DFT results

| crystal | space group | system | theory | remark | ΔE_sub [eV] |
|---|---|---|---|---|---|
| trigonal ordered Mg₀.₅Cd₀.₅Se | #156 | As_{Se} (site 5 of 6), 1 in every 24 substituted | PBEsol | - | 2.95 |
| trigonal Hf₂Zr₂VS₁₀ | #156 | Br_{S} (site 2 of 10), 1 in every 30 substituted | r2SCAN+D3(BJ) | - | 0.05 |
| Ag5In | P-62m | Pb substituting for In, 1 in 6 | HSE06 | - | 0.64 |
| NbMo₂Se₄Te₂ | - | Bi_{Mo} (next to 6 Se) in a sheet, 1 in every 6 substituted | MACE-MPA-0 (machine-learned potential) | - | 3.15 |
| trigonal In₂GaSe₂S | #156 | Br_{Se} (site 2 of 4), 1 in every 16 substituted | SevenNet-0+D3(BJ) (machine-learned potential) | - | -0.45 |
| orthorhombic Ti₃AgCu₄ | #25 | Ni_{Ag}, 1 in every 4 substituted | r2SCAN | - | -0.61 |
| chalcopyrite zinc germanium arsenide | - | Sn_{Ge}, 1 in every 8 substituted | r2SCAN | - | -0.01 |
| beta-sodium tetrahydroborate | #137 | Al_{B}, 1 in every 8 substituted | HSE06 | doubtful: it includes the strain energy of another functional's geometry | 1.52 |